Calculated properties

[HSE06 with spin–orbit coupling] Si0.34375Ge0.65625/Si on Si0.5Ge0.5(001): electron barrier from the first layer into the second = -0.548 eV, hole barrier from the first layer into the second = 0.429 eV, calculated first layer's gap = 0.911 eV, calculated second layer's gap = 0.793 eV
[HSE06 with spin–orbit coupling] In₀.₀₆₂₅Al₀.₉₃₇₅P₀.₈₁₂₅Sb₀.₁₈₇₅/GaP₀.₃₇₅As₀.₆₂₅ heterojunction, (001) orientation, at the in-plane lattice constant of GaAs: electron barrier from the first layer into the second = 0.300 eV, hole barrier from the first layer into the second = -0.332 eV, calculated first layer's gap = 1.637 eV, calculated second layer's gap = 1.605 eV
[HSE06 with spin–orbit coupling] Si0.25Ge0.71875Sn0.03125/Ge0.5Si0.5 heterojunction, (001) orientation, at the in-plane lattice constant of Ge0.5Si0.5: electron barrier from the first layer into the second = -0.121 eV, hole barrier from the first layer into the second = 0.350 eV, calculated first layer's gap = 0.739 eV, calculated second layer's gap = 0.968 eV
[HSE06 with spin–orbit coupling] Mg₀.₈₁₂₅Hg₀.₁₈₇₅Se/GaSb₀.₂₅As₀.₇₅ heterojunction, (110) orientation, at the in-plane lattice constant of InP (remark: this method failed a lab check: barrier for electrons): electron barrier from the first layer into the second = -0.364 eV
[HSE06 with spin–orbit coupling] AlP₀.₉₃₇₅As₀.₀₆₂₅/Ga₀.₉₃₇₅In₀.₀₆₂₅As heterojunction, (001) orientation, at the in-plane lattice constant of In₀.₁₈₇₅Al₀.₈₁₂₅P: electron barrier from the first layer into the second = 0.338 eV, hole barrier from the first layer into the second = -1.142 eV, calculated first layer's gap = 2.079 eV, calculated second layer's gap = 1.274 eV
[a dielectric-dependent hybrid with spin–orbit coupling] silver niobate/KSb₀.₅Nb₀.₅O₃ heterojunction, (001) orientation, at the in-plane lattice constant of SrTiO₃ (remark: this method failed a lab check: barrier for electrons): electron barrier from the first layer into the second = 1.393 eV
[HSE06 with spin–orbit coupling] Ga₀.₇₅In₀.₂₅As/Al₀.₃₁₂₅In₀.₆₈₇₅As heterojunction, (001) orientation, at the in-plane lattice constant of InP: electron barrier from the first layer into the second = 0.205 eV, hole barrier from the first layer into the second = 0.190 eV, calculated first layer's gap = 0.609 eV, calculated second layer's gap = 1.003 eV
[HSE06 with spin–orbit coupling] In0.125Al0.875As/AlAs0.125Sb0.875 on InP(001): electron barrier from the first layer into the second = 0.215 eV, hole barrier from the first layer into the second = -0.718 eV, calculated first layer's gap = 1.679 eV, calculated second layer's gap = 1.176 eV
[a dielectric-dependent hybrid with spin–orbit coupling] BaZr0.75Ti0.25O3/Ba0.5Ca0.5Zr0.5Sn0.5O3 on BaZr0.75Ti0.25O3(001) (remark: this method failed a lab check: barrier for electrons): electron barrier from the first layer into the second = 1.390 eV
[HSE06 with spin–orbit coupling] InP₀.₈₇₅As₀.₁₂₅/Al₀.₃₁₂₅In₀.₆₈₇₅As heterojunction, (001) orientation, at the in-plane lattice constant of InP: electron barrier from the first layer into the second = 0.026 eV, hole barrier from the first layer into the second = -0.257 eV, calculated first layer's gap = 1.234 eV, calculated second layer's gap = 1.003 eV
[HSE06 with spin–orbit coupling] Al₀.₃₁₂₅In₀.₆₈₇₅As/Al₀.₁₂₅In₀.₈₇₅P heterojunction, (110) orientation, at the in-plane lattice constant of InP: electron barrier from the first layer into the second = 0.109 eV, hole barrier from the first layer into the second = 0.403 eV, calculated first layer's gap = 1.024 eV, calculated second layer's gap = 1.537 eV
[HSE06 with spin–orbit coupling] AlAs0.875P0.125/In0.375Ga0.625P on GaAs(110): electron barrier from the first layer into the second = 0.116 eV, hole barrier from the first layer into the second = -0.168 eV, calculated first layer's gap = 1.987 eV, calculated second layer's gap = 1.935 eV
[HSE06 with spin–orbit coupling] Zn0.125Mg0.875S0.3125Se0.6875/Hg0.125Zn0.6875Cd0.1875Se on InP(001): electron barrier from the first layer into the second = -0.899 eV, hole barrier from the first layer into the second = -0.940 eV, calculated first layer's gap = 3.406 eV, calculated second layer's gap = 1.566 eV
[HSE06 with spin–orbit coupling] AlSb/Al0.5625Ga0.4375Sb on AlSb(110): electron barrier from the first layer into the second = -0.134 eV, hole barrier from the first layer into the second = -0.220 eV, calculated first layer's gap = 1.543 eV, calculated second layer's gap = 1.189 eV
[a dielectric-dependent hybrid with spin–orbit coupling] SrSn₀.₂₅Zr₀.₇₅O₃/barium stannate heterojunction, (001) orientation, at the in-plane lattice constant of BaSnO₃ (remark: this method failed a lab check: barrier for electrons): electron barrier from the first layer into the second = -3.083 eV
[a dielectric-dependent hybrid with spin–orbit coupling] potassium tantalate/Pb₀.₅Sr₀.₅SnO₃ heterojunction, (001) orientation, at the in-plane lattice constant of SrSnO₃ (remark: this method failed a lab check: barrier for electrons): electron barrier from the first layer into the second = 0.202 eV